Simulation summary

r²SCAN+rVV10 run on bare Cu(111) surface, surface Cu atom (bonded to 9 Cu, and to Ge of the adsorbate; 0.1 Å below the adsorbate-free surface's top heavy atom) beside intact adsorbed GeF4, adsorbed at a surface density of 1.14 × 10¹⁴ per cm² (remark: at best metastable, as a reacted form is lower) finished: minimum Cu–Cu bond length = 2.44 Å, d_max(Cu–Cu) = 2.65 Å, surface–adsorbate Cu–Ge bond length = 2.31 Å
HSE06 (partly with r²SCAN force constants) + T-matrix and Boltzmann transport run on rutile SnO2 [No. 136], tin-site niobium, q = +1, defect density 1×10²⁰ cm⁻³, without phonon-carrier scattering, orientational average (remark: the same calculation in r2SCAN missed its lab check on dopants that give free carriers; the defect's scattering is probably a little low; the change in the bonds probably reaches beyond the atoms calculated) finished: thermal conductivity (lattice part, 200 K) = 65.7 W m-1 K-1, thermal conductivity (lattice part, 400 K) = 30.2 W m-1 K-1, thermal conductivity (lattice part, 600 K) = 19.6 W m-1 K-1
scalar-relativistic MP2 run on isolated neutral Na–Br atom pair, b = 0 trajectory on the lowest electronic state found, as a function of relative translational energy (remark: not checked against measurements) finished: classical turning point at 1000 eV = 0.460 Å, classical turning point at 3000 eV = 0.3026 Å
r²SCAN on HSE06 geometries run on β-Si3N4 [P63/m], Sb on N's site, charge -3, spin 1/2, on the N site with 3 Si at a mean 1.74 Å, about C1 symmetry, nucleus: Si with 2 N at 1.78 to 1.79 Å, 1 Sb at 2.39 Å and 1 Si at 2.40 Å, 2.39 Å from the atom with the most spin (remark: this charge is never the stable one) finished: net unpaired spin inside the atomic Voronoi polyhedron = 0.052 electrons
r²SCAN on r²SCAN+rVV10 geometries run on amorphous Si40O40N18C10H14 cell representing SiOCN with 11 at.% H, one triplet O2 molecule, at one cell's bottleneck, in a ring of 9 Si, 2 C, 4 N and 3 O atoms, centred 1.97 Å from the nearest atom of the undisturbed glass, closest contact O to H 2.37 Å (remark: not checked against measurements; the glass is a bond-switching model; the search can miss sites where the gas takes an electron or reacts) finished: permeation energy barrier ΔE_perm (top of the easiest pathway through the glass, with the free gas as zero) = 0.98 eV, diffusion activation energy ED (maximum along the most favourable pathway through the glass, measured from the most stable site) = 1.10 eV
LDA run on a 5-layer stack of BN in Ab Bc Ca Ac Ba stacking, sites lettered from the bottom, anions in capitals (remark: not checked against measurements) finished: V_2 − V_1 (mean electrostatic potential at each layer's atoms, layers numbered from the bottom) = 163.3 mV, V_3 − V_2 (mean electrostatic potential at each layer's atoms, layers numbered from the bottom) = 145.3 mV, V_4 − V_3 (mean electrostatic potential at each layer's atoms, layers numbered from the bottom) = -0.1 mV, V_5 − V_4 (mean electrostatic potential at each layer's atoms, layers numbered from the bottom) = -160.9 mV
r²SCAN on HSE06 geometries run on B1 MgO, hydrogen interstitial, charge 0, spin 1/2, about Td symmetry, nucleus: H with 4 Mg at 1.86 to 1.87 Å and 4 O at 1.92 to 1.93 Å, part of the defect and with the most spin (remark: this charge is never the stable one) finished: ¹H isotropic hyperfine coupling constant = 1215 MHz, ¹H anisotropic hyperfine constant b (A∥ = a + 2b) = 0.00 MHz, net unpaired spin inside the atomic Voronoi polyhedron = 0.494 electrons
optB88-vdW//rev-vdW-DF2 run on an adlayer of NH3 on Ru(10-11), 0.93 nm² cell (remark: at best metastable in rev-vdW-DF2) finished: integral adsorption energy per adsorbate at 7.6 nm⁻² (negative if bound) = -0.66 eV
PBEsol + transition-state theory with r²SCAN vibrations run on ZrSi [No. 63], 0.2 atomic percent excess zirconium (remark: the same calculation in r2SCAN missed its lab check on diffusion in compounds; a lower path may exist) finished: diffusion activation energy Q in the a direction at 300 °C for net transport of entire formula units (not tracer diffusion) = 4.40 eV, base-10 logarithm of the formula-unit diffusion coefficient for net, non-tracer transport parallel to a, in cm²/s, at 100 °C = -61.1, base-10 logarithm of the formula-unit diffusion coefficient for net, non-tracer transport parallel to a, in cm²/s, at 300 °C = -40.4, base-10 logarithm of the formula-unit diffusion coefficient for net, non-tracer transport parallel to a, in cm²/s, at 400 °C = -34.6
r²SCAN run on amorphous Ga-Zn oxide (Ga:Zn = 1:5), O atom (bonded to 4 Zn; 3.70 Å from the defect) (the lower in coupling of 2 such) at interstitial H (charge -1; as a hydroxyl; nearest metals Zn at 2.3 Å, Zn at 2.4 Å, Ga at 2.5 Å, Zn at 2.5 Å and Zn at 2.6 Å) (remark: such values missed their lab check; a learned potential made the glass; it may ionize in a larger cell; metals trap two of the electrons, and in HSE06 such forms are almost never as stable as charge +1; includes a lasting rearrangement of the glass) finished: nuclear quadrupole coupling constant C_Q of ¹⁷O = -2.39 MHz, electric field gradient asymmetry parameter = 0.58
r²SCAN+rVV10 run on isolated Mo adatom on Co(0001) whose top layer contains Ru at a fraction of 1/4 (remark: this method missed its lab check on metal adatoms; the added element's arrangement is assumed) finished: adsorption energy relative to the free atom (negative = bound) = -3.748 eV
r²SCAN-D4//ωB97X-D3(BJ) run on gas-phase dissociation SiH(NHMe) → SiH + NHMe (remark: not checked against measurements) finished: bond dissociation energy at 0 K = 4.12 eV
HSE06 run on alpha-Ge, substitutional carbon dopant next to a fluorine interstitial, global-minimum configuration found for each charge state finished: V_rel (q = -1, EF = VBM) = -20.5 Å³, ΔV_rel (q = -1, EF = EC) = -28.7 Å³, biaxial strain coefficient of the defect formation energy ((001) plane, tensile positive), lowest value over all orientations, charge state -1, Fermi energy at the valence-band edge = 110 meV/%, largest (most positive) strain derivative of the formation energy among defect orientations, (001) biaxial tension, charge state -1, Fermi level at the valence band maximum = 126 meV/%, strain derivative of the defect formation energy for uniaxial stress along [110] (tensile strain positive), charge state -1, EF at the VBM, minimum over defect orientations = 52 meV/%, strain coefficient of the formation energy (tension positive) for uniaxial loading along [110] with free lateral relaxation, most positive over orientations, charge -1, Fermi level at EV = 62 meV/%
optB88-vdW//rev-vdW-DF2 run on decomposition of surface-bound CH2C(CH)OH to surface-bound CHC(CH)OH and hydrogen adatom on Ni(111) (remark: the same calculation in rev-vdW-DF2 missed its lab check) finished: transition-state energy relative to the adsorbed reactant = 0.52 eV
G0W0@r²SCAN + r²SCAN relaxation energies run on ordered Ga0.125Al0.875N [No. 8], gallium-site chromium, chemically ordered alloy (remark: less sure for a partly filled d or f shell; a charge may not be stable; an unsure finite-size correction; the host's gap may be too narrow; not converged with the cell's size; not checked against measurements) finished: (+3/+2) triple donor level above the valence band = 0.27 eV
r²SCAN+rVV10 run on Si32P4O74 supercell representing PSG with Si/P = 8, reaction Si-O + H2 → Si-H + H-O of one molecule with one Si-O bond, transition state for one 1.63 Å Si–O bond chosen for a low TS energy, attacked Si bonded to 4 O, leaving O bonded to 2 Si with a bond angle of 127° (remark: the glass is a bond-switching model) finished: attacked-Si Bader charge = 3.22 e, Bader charge of the leaving oxygen = -1.53 e, Bader charge of the molecule's attacking hydrogen = -0.53 e, Bader charge of the transferred hydrogen = 0.48 e